Simulation summary

Formula	Case	Method	Remark	Segregation energy at the most favourable site relative to the corresponding bulk CuAl2 site, negative if bound [eV]
Mn substituting for Cu at the Σ5 (310)[001] symmetric tilt grain boundary in θ-CuAl2	1.1 solute atoms per nm²	r²SCAN	not checked against measurements; may include another fault beside the boundary; the solute's site lies off the boundary plane	0.06